Computed values

TaNb₇AsP₇ (P2) / HSE12s / density of states within about 0.4 eV of the Fermi level: 0.159 states/eV per atom
TiNbCAs (P3̄m1) / HSE06 / density of states within about 0.4 eV of the Fermi level: 0.216 states/eV per atom
MgLaCuZn (F-43m), Au substituting for Mg, 1 in 8 / HSE06 / density of states within about 0.4 eV of the Fermi level: 0.471 states/eV per atom
TaRu₂Rh (P4/mmm), neutral Ta_{Ru} defect, 32-atom cell / r2SCAN / density of states within about 0.4 eV of the Fermi level: 0.836 states/eV per atom
ZrTiCSe (P6̄m2) / PBEsol / density of states within about 0.4 eV of the Fermi level: 0.274 states/eV per atom
Ba₄Nb₃O₁₀ (I4/mmm) / HSE06 / density of states within about 0.4 eV of the Fermi level: 0.232 states/eV per atom
MAX-phase Ta₂GaC / r2SCAN / density of states within about 0.4 eV of the Fermi level: 0.325 states/eV per atom
La₂AgAl₇ (P4mm), Pb_{Al} defect (site 4 of 5), 1 in 28 / PBEsol / density of states within about 0.4 eV of the Fermi level: 0.414 states/eV per atom
HgGeTe (P3m1), Ga_{Hg} defect, 25% Ga / r2SCAN / density of states within about 0.4 eV of the Fermi level: 0.320 states/eV per atom
Ba₂PtZn₂ (C2/m), Au_{Pt} defect, 1 in 6 / HSE03 / density of states within about 0.4 eV of the Fermi level: 0.602 states/eV per atom
iridium oxide (IrO₂) (P4₂/mnm) / WC / density of states within about 0.4 eV of the Fermi level: 0.470 states/eV per atom
Mg2Cu3P (P63/mmc), C substituting for P, 1 in 6 / PBEsol / density of states within about 0.4 eV of the Fermi level: 0.229 states/eV per atom
PtPd₁₄Bi (Amm2), neutral V_{Pd} defect (site 6 of 7), 32-atom cell / PBEsol / density of states within about 0.4 eV of the Fermi level: 1.478 states/eV per atom
Sr₂MgAu₄Ge₃ (C222), Sn_{Ge} defect (4-fold site), 1 in 9 / HSE12s / density of states within about 0.4 eV of the Fermi level: 0.355 states/eV per atom
Ti₂CrZn (P4/mmm), Ta_{Ti} defect, 1 in 16 / r2SCAN / density of states within about 0.4 eV of the Fermi level: 0.941 states/eV per atom
MgLaCu2Ga2 (C2/m), neutral La vacancy, 24-atom cell / r²SCAN+SOC / density of states within about 0.4 eV of the Fermi level: 0.484 states/eV per atom